{"formula": "rock-salt ZrC", "sg": "Fm-3m", "case": "r2SCAN structure", "xc": "PBEsol", "mean Fermi velocity [×10⁵ m/s]": 6.39}
{"formula": "orthorhombic TiSi (titanium monosilicide)", "sg": "Pnma", "case": "suspended 0.76 nm diameter [100]-oriented nanowire, 20 atoms per unit cell, composition Ti10Si10", "xc": "r²SCAN", "remark": "magnetic here, unlike the bulk, perhaps spuriously; functionals differ widely on its moments", "density of states at the Fermi level [states/(eV atom)]": 0.632}
{"formula": "rutile titanium dioxide", "case": "interstitial H atom (H_i), charge 0, spin 1/2, about C1 symmetry, nucleus: O with 3 Ti at 1.88 to 2.02 Å, 2.02 Å from the atom with the most spin", "xc": "PBEsol on HSE06 geometries", "isotropic ¹⁷O hyperfine coupling a [MHz]": 4.78, "axial ¹⁷O hyperfine coupling b (A∥ = a + 2b) [MHz]": -2.09, "net spin on the atom (in its Voronoi cell) [electrons]": 0.012}
{"formula": "fluorine substituting for oxygen in amorphous indium gallium zinc oxide (In:Ga:Zn = 3:2:1)", "case": "site-averaged", "xc": "HISS", "remark": "a learned potential made the glass; not checked against measurements; some of its traps are shallow in r2SCAN, and may ionise in a larger cell", "transition level below conduction band (+1/-1) [eV]": -0.59}
{"formula": "orthorhombic OsYB4", "sg": "Pbam", "case": "r2SCAN-relaxed structure, c < a < b", "xc": "PBEsol", "ballistic conductance per area (across the (001) plane) [×10¹⁵ S/m²]": 0.233, "ballistic conductance per area (across the (100) plane) [×10¹⁵ S/m²]": 0.292, "ballistic conductance per area (across the (010) plane) [×10¹⁵ S/m²]": 0.286, "ballistic conductance per area (across the (110) plane) [×10¹⁵ S/m²]": 0.289, "ballistic conductance per area (across the (101) plane) [×10¹⁵ S/m²]": 0.261, "ballistic conductance per area (across the (011) plane) [×10¹⁵ S/m²]": 0.244}
{"formula": "rutile TiO2 with 1 Ga for Ti and 1 Ta for Ti in 16 formula units", "case": "lowest arrangement found, stress-free, space group Fmmm, the ideal rutile cell's axes a ≤ b, single domain at 0 K and fixed strain", "xc": "LDA", "remark": "the same calculation in r2SCAN+rVV10 missed its lab check; functionals disagree over twofold along one direction; undoped rutile TiO2 comes out much too soft", "mean static permittivity": 212, "static permittivity along a": 191, "static permittivity along b": 191, "static permittivity along c": 253}
{"formula": "H_i in amorphous InGaZnO4 generated with a cooling rate of 3 K/ps", "case": "N = 168 atoms, sample 3, E_F − E_CBM = 0, with respect to ½H2", "xc": "r²SCAN", "remark": "a learned potential made the glass; the activation energy is too high, to judge by measurements", "lowest formation energy plus long-range migration barrier (charge +1) [eV]": 0.10}
{"formula": "reaction LaCl2(NCO)(g) + e⁻ → LaCl2⁺(g) + NCO(g) + 2e⁻", "xc": "B2GP-PLYP-D3(BJ)//ωB97X-D3(BJ)", "remark": "not checked against measurements", "thermochemical threshold energy at 0 K [eV]": 11.26}
{"formula": "amorphous SiO2 with 4.1 OH per nm²", "case": "reaction O-H* + WCl5 → O-WCl4* + HCl at a full inhibitor layer of (dimethylamino)trimethylsilane (bound by SiMe3(NMe2) + H* → SiC3H9* + C2H7N; 2.8 per nm²), 1.45 nm² cell", "xc": "HSE06-D3(BJ)//r2SCAN+rVV10", "remark": "not checked against measurements; one patch of a glass that a learned potential made; the slab has a lower form", "transition-state energy (relative to the separated reactants) [eV]": 1.62, "activation barrier (from the adsorbed state) [eV]": 2.34, "shift of the transition-state energy by the inhibitor (inhibited less uninhibited surface, each at its best site) [eV]": 2.18, "reaction energy (from the separated reactants to the adsorbed products) [eV]": 1.01, "reaction energy (from the separated reactants to the separated products) [eV]": 0.24}
{"formula": "polar o-ZrO2 with 6.25% of the cations replaced by La and 1.56% of the O sites left vacant as compensation", "case": "(111) film, equibiaxial strain 0%, one SQS realization, cell contents Zr30La2O63", "xc": "r2SCAN+rVV10", "density [g/cm³]": 6.035, "effective polar phonon frequency [cm-1]": 291}
{"formula": "decomposition of adsorbed cyclo[CH2CH2CHCHCH] to adsorbed cyclopentadiene and an adsorbed hydrogen atom on the Al/Sc-terminated (111) face of Al3Sc", "xc": "rev-vdW-DF2", "remark": "not checked against measurements", "reaction energy (each species adsorbed separately) [eV]": -0.22}
{"formula": "gaseous TaOCl2", "case": "name: dichlorooxotantalum", "xc": "ωB97X-D3(BJ)", "harmonic wavenumber (mode 1 of 6 in ascending order) [cm-1]": 45, "harmonic wavenumber (mode 2 of 6 in ascending order) [cm-1]": 100, "harmonic wavenumber (mode 3 of 6 in ascending order) [cm-1]": 214, "harmonic wavenumber (mode 4 of 6 in ascending order) [cm-1]": 393, "harmonic wavenumber (mode 5 of 6 in ascending order) [cm-1]": 426, "harmonic wavenumber (mode 6 of 6 in ascending order) [cm-1]": 1042}
{"formula": "amorphous mixed oxide of indium, gallium and zinc in the atomic proportions 3:1:2", "case": "O atom (bonded to 3 Ga; 2.87 Å from the defect) at an O vacancy holding two H (charge 0; as two H on metals; the missing O was bonded to 2 In and 1 Ga; nearest metals Ga at 1.8 Å, In at 2.1 Å, In at 2.4 Å, Ga at 3.4 Å and Zn at 3.5 Å)", "xc": "LAK on r2SCAN geometries", "remark": "such values missed their lab check; a learned potential made the glass", "quadrupole coupling C_Q of ¹⁷O [MHz]": 5.70}
{"formula": "N substituting for O at the 180° domain wall on (010) in ferroelectric orthorhombic (Pca2_1) Hf0.5Zr0.5O2", "case": "wall retaining the tetragonal pattern and polar-layer alignment, layer-by-layer cation order along [001], q = -1, defect at reduced coordinates (0.25, 0.75, 0.25) of the nonpolar parent structure, 3-fold oxygen site, 53 Å² of wall per defect", "xc": "PBEsol on r2SCAN+rVV10 geometries", "remark": "not checked against measurements; uncorrected for its images' field, which can attract the wall", "size of its energy difference between the two domains [eV]": 0.024}
{"formula": "electron-impact fragmentation of Fe(OH)2 gas into the positive ion Fe(OH)⁺ and the negative ion OH⁻", "xc": "r2SCAN-D4//ωB97X-D3(BJ)", "remark": "not checked against measurements", "thermochemical threshold energy at 0 K [eV]": 10.55}
{"formula": "amorphous mixed oxide of indium, gallium and zinc in the atomic proportions 1:1:2", "case": "In atom (with a share of the trapped electrons; neighbours O at 2.10, 2.21, 2.22 and 2.64 Å; nearest metal Zn at 2.60 Å; 1.75 Å from the defect) at an O vacancy holding one H (charge -1; as H on metal; the missing O was bonded to 2 Ga and 1 Zn; nearest metals In at 1.8 Å, Zn at 2.1 Å, Ga at 2.7 Å, In at 3.0 Å and Ga at 3.1 Å)", "xc": "HSE06 on r2SCAN geometries", "remark": "such values missed their lab check, which had only other elements; a learned potential made the glass; it may ionize in a larger cell; metals trap two of the electrons, and in HSE06 such forms are almost never as stable as charge +1; the sign means little, as η is near 1", "quadrupole coupling C_Q of ¹¹⁵In [MHz]": -331, "field-gradient asymmetry η": 0.93}